First-principles data

With r2SCAN+rVV10, we obtain for monoclinic Sn4Ge4Se5Te3 [Pm] an average layer-to-layer distance of 11.64 Å. Calculations on monoclinic PtSnS2Se2 [Cm] with HSE06+D3 yield an average layer-to-layer distance of 5.896 Å.